Compound; Space group; System; Method; Remark; Result
tantalum nitride; P-62m, hexagonal; beryllium hopping between interstitial positions; PBEsol on r2SCAN geometries; not checked against measurements; "energy barrier for migration parallel to [001] 0.93 eV; migration barrier in all three dimensions 2.08 eV"
diffusion of the pair of substitutional Ti and a vacancy on Rh sites along the Σ5 (310)[001] symmetric tilt grain boundary in CsCl-type RhAl; -; -; RPBE; "not checked against measurements; a path might leave an antisite behind; may depend on the cell's width"; barrier height for diffusive migration along [1-30] 4.19 eV
V2AlC; P63/mmc; W migration by the interstitial mechanism; DFT-r2SCAN; "not checked against measurements; a structure wasn't relaxed in its final electronic state"; "barrier to migration parallel to the (001) plane 1.21 eV; upper bound on the 3D migration barrier 4.61 eV; solution energy at the highest saddle point, relative to bulk W 5.99 eV; relative energy of the true interstitial configuration, referenced to the most stable configuration with the atom on a host site 0.37 eV; interstitial migration energy E_m along a path that never takes a substitutional site 0.99 eV"
palladium silicide; P-62m, hexagonal; tin hopping between interstitial positions; RPBE on r2SCAN geometries; "not checked against measurements; a lower, disordered structure isn't counted"; "energy barrier for migration parallel to [001] 2.60 eV; migration barrier in all three dimensions 2.70 eV; solution energy at the highest saddle point, relative to bulk Sn 3.11 eV"
iridium monosilicide; Pnma, orthorhombic; tantalum diffusing by the vacancy mechanism, at an Ir lattice site with a paired Ir vacancy, cell axes ordered b < a < c; RPBE on r2SCAN geometries; "not checked against measurements; an upper bound; activation energies built on it missed their lab check"; "energy barrier for migration parallel to [010] 2.97 eV; upper bound on the migration barrier within the (100) plane 3.28 eV; upper bound on the 3D migration barrier 3.39 eV; highest saddle-point energy for solute jumps, relative to the most stable solute–vacancy pair 2.94 eV"
AlTa2C; P6_3/mmc, hexagonal; vanadium hopping between interstitial positions; optB86b-vdW on r2SCAN geometries; not checked against measurements; "barrier to migration parallel to the (001) plane 0.88 eV; upper bound on the 3D migration barrier 5.49 eV; solution energy at the highest saddle point, relative to bulk V 3.34 eV"
dinickel silicide; Pnma, orthorhombic; osmium diffusing by the vacancy mechanism, at a Ni lattice site with a paired Ni vacancy, cell axes ordered b < a < c; DFT-r2SCAN; "not checked against measurements; activation energies built on it missed their lab check"; "energy barrier for migration parallel to [010] 1.75 eV; upper bound on the migration barrier within the (100) plane 2.57 eV; upper bound on the 3D migration barrier 2.91 eV; highest saddle-point energy for solute jumps, relative to the most stable solute–vacancy pair 1.75 eV"
TiSi2; Cmcm; Ir migration by the vacancy mechanism, on Ti's site, paired with a vacancy of Ti, axes a < c < b; RPBE on r2SCAN geometries; "not checked against measurements; activation energies built on it missed their lab check"; "energy barrier for migration parallel to [100] 3.77 eV; upper bound on the migration barrier within the (010) plane 4.22 eV; upper bound on the 3D migration barrier 5.66 eV; highest saddle-point energy for solute jumps, relative to the most stable solute–vacancy pair 3.77 eV"
rhodium silicide; Pnma, orthorhombic; nickel diffusing by the vacancy mechanism, at a Rh lattice site with a paired Rh vacancy, cell axes ordered b < a < c; RPBE on r2SCAN geometries; "not checked against measurements; activation energies built on it missed their lab check"; "energy barrier for migration parallel to [010] 2.52 eV; upper bound on the migration barrier within the (001) plane 2.88 eV; upper bound on the 3D migration barrier 3.04 eV; highest saddle-point energy for solute jumps, relative to the most stable solute–vacancy pair 2.52 eV"
AlOs; Pm-3m, cubic; beryllium diffusing by the vacancy mechanism, on the Al sublattice, in a pair with one Al vacancy; DFT-r2SCAN; "not checked against measurements; an upper bound; activation energies built on it missed their lab check"; "migration barrier in all three dimensions 3.82 eV; highest saddle-point energy for solute jumps, relative to the most stable solute–vacancy pair 3.14 eV"
MoSi2; I4/mmm; Sn migration by the interstitial mechanism; DFT-r2SCAN; not checked against measurements; barrier to migration parallel to the (001) plane 2.77 eV
diffusion of the pair of substitutional P and a vacancy on Al sites along the Σ5 (310)[001] symmetric tilt grain boundary in CsCl-type IrAl; -; -; DFT-PBEsol; "not checked against measurements; a path might leave an antisite behind"; "barrier height for diffusive migration along [1-30] 4.16 eV; excess migration barrier over bulk for the easiest direction -0.97 eV; migration barrier in the easiest direction minus the bulk's, plus the segregation energy -2.51 eV"